DFT results

PBEsol gives neutral Te on the Sn site (next to 3 S and 3 Se) in Sn4S3Se4Te (R3m, rhombohedral) (pure-element reservoirs, 24-atom supercell) a formation enthalpy of 1.22 eV.

r²SCAN gives a neutral As vacancy (site 3 of 3) in Al7P2As5 (Imm2, orthorhombic) (pure-element reservoirs, 28-atom supercell) a formation enthalpy of 4.47 eV.

LDA gives the neutral N interstitial in LaAl2Si2 (P-3m1, trigonal) (pure-element reservoirs, 45-atom supercell) (remark: doubtful: it includes the strain energy of another functional's geometry) a formation enthalpy of -1.34 eV.

MS2 predicts that neutral Sn on the Ir site (site 2 of 3) in Sc2Ir3Sn2 (R3m, rhombohedral) (pure-element reservoirs, 28-atom supercell) (remark: doubtful: it includes the strain energy of another functional's geometry) has a formation enthalpy of 2.26 eV.

LDA gives a neutral Y interstitial in Y3InN2 (P63/mmc) (36-atom cell, from the pure elements) (remark: doubtful: it includes the strain energy of another functional's geometry) a formation enthalpy of 0.13 eV.

HSE06 gives the neutral In self-interstitial in Au4In2Sb (P21/m, monoclinic) (pure-element reservoirs, 28-atom supercell) (remark: doubtful: it includes the strain energy of another functional's geometry) a formation enthalpy of 0.76 eV.

r²SCAN gives a neutral In vacancy (site 2 of 2) in In2AlSb3 (Pmmn, orthorhombic) (pure-element reservoirs, 24-atom supercell) (remark: doubtful: it includes the strain energy of another functional's geometry) a formation enthalpy of 0.54 eV.

MACE-MPA-0 (machine-learned potential) gives a neutral Zr vacancy (site 3 of 3) in Zr2S3 (P-31c, trigonal) (40-atom cell, Zr-rich growth conditions) a formation enthalpy of 2.85 eV.

r²SCAN gives a neutral Zn vacancy (5-fold site) in Sr2PtZn3Ge4 (P-4m2) (30-atom cell, from the pure elements) (remark: doubtful) a formation enthalpy of 0.76 eV.

MACE-MPA-0+D3(BJ) (machine-learned potential) gives a neutral Ti vacancy in Ba3HfTi2O9 (P-3m1, trigonal) (pure-element reservoirs, 30-atom supercell) a formation enthalpy of 13.98 eV.

MACE-MPA-0 (machine-learned potential) predicts that a neutral La vacancy in BaLa2RuO6 (R-3, rhombohedral) (pure-element reservoirs, 40-atom supercell) has a formation enthalpy of 5.06 eV.

r²SCAN predicts that the neutral F interstitial in CdZn5SeTe5 (P3m1, trigonal) (pure-element reservoirs, 36-atom supercell) has a formation enthalpy of -2.02 eV.

r²SCAN predicts that the neutral B interstitial in Pt5Pd (P4/mmm, tetragonal) (24-atom cell, Pt-rich growth conditions) has a formation enthalpy of -0.50 eV.

PBEsol gives a neutral Ta vacancy in Zr5TaSb2 (C2/c) (32-atom cell, from the pure elements) a formation enthalpy of 2.29 eV.

AM05 predicts that a neutral Pt vacancy (next to 8 Al, 5 Pt and 1 Ru) in RuRhPt2Al4 (P4mm, tetragonal) (pure-element reservoirs, 32-atom supercell) (remark: doubtful: it includes the strain energy of another functional's geometry) has a formation enthalpy of 1.98 eV.

r²SCAN gives a neutral Al vacancy (4-fold site) in MgZnAl4O8 (R3m, rhombohedral) (pure-element reservoirs, 56-atom supercell) a formation enthalpy of 10.61 eV.

HSE06 predicts that the neutral La self-interstitial in La3Pt4Zn4 (C2/m, monoclinic) (pure-element reservoirs, 33-atom supercell) (remark: doubtful: it includes the strain energy of another functional's geometry) has a formation enthalpy of 1.87 eV.

optPBE-vdW predicts that neutral Ni on the Se site (next to 2 Ni and 2 Pd) in Pd2NiSe4 (Imma, orthorhombic) (pure-element reservoirs, 28-atom supercell) (remark: doubtful: it includes the strain energy of another functional's geometry) has a formation enthalpy of 1.80 eV.

PBEsol predicts that the neutral F interstitial in SrCu2B2O6 (I4/mcm, tetragonal) (pure-element reservoirs, 44-atom supercell) (remark: not the ground state) has a formation enthalpy of -2.14 eV.

PBEsol predicts that a neutral Al vacancy (next to 6 Al, 2 Ga and 4 Zn) in Zn2Ga2Al3 (P-1, triclinic) (pure-element reservoirs, 28-atom supercell) has a formation enthalpy of 0.36 eV.

PET-MAD-S 1.6 (machine-learned potential) predicts that the neutral F self-interstitial in Tl2PdCuF6 (I4/mmm, tetragonal) (pure-element reservoirs, 30-atom supercell) has a formation enthalpy of -0.30 eV.

LDA predicts that a neutral Ga-on-Ti antisite (6-fold site) in Ti5GaSb2 (I4/mcm) (32-atom cell, from the pure elements) (remark: doubtful: it includes the strain energy of another functional's geometry) has a formation enthalpy of 1.36 eV.

optB88-vdW predicts that a neutral Pd-on-Se antisite in PdBiSe (P213) (24-atom cell, from the pure elements) (remark: doubtful: it includes the strain energy of another functional's geometry) has a formation enthalpy of 1.19 eV.

PET-MAD-S 1.6 (machine-learned potential) predicts that a neutral Se vacancy (site 2 of 5) in ZrTi4Se10 (P-3m1, trigonal) (pure-element reservoirs, 45-atom supercell) (remark: doubtful: it includes the strain energy of another functional's geometry) has a formation enthalpy of 2.07 eV.